rev-vdW-DF2 run on CH3CH(CH2)NC(CH2)NCH(CH3)CH3 adsorbate on a Ni/Si-terminated NiSi(010) slab (bulk axes b < a < c) (remark: the surface itself rearranges) finished: net Bader charge on the adsorbate = -1.97 e, work function change on adsorption (one adsorbate per 1.73 nm²) = -0.77 eV, highest harmonic wavenumber of the adsorbate = 3138 cm-1
rev-vdW-DF2 run on CH2CH2OH adsorbed on Ru(0001) precovered with 1,5-cyclooctadiene at 1.3 molecules per nm², 1.59 nm² cell, cod: 1,5-cyclooctadiene finished: net Bader charge on the adsorbate = -0.33 e, work function change on adsorption = -0.26 eV, highest harmonic wavenumber of the adsorbate = 3436 cm-1
rev-vdW-DF2 run on NH2NH adsorbed on Rh(111) precovered with 9.9 CO per nm², 1.01 nm² cell finished: net Bader charge on the adsorbate = 0.02 e, work function change on adsorption = -0.70 eV, highest harmonic wavenumber of the adsorbate = 3308 cm-1
rev-vdW-DF2 run on HfCpCl adsorbed on Hf/N-terminated HfN(100) finished: net Bader charge on the adsorbate = -0.22 e, work function change on adsorption (one adsorbate per 1.03 nm²) = 0.28 eV, highest harmonic wavenumber of the adsorbate = 3152 cm-1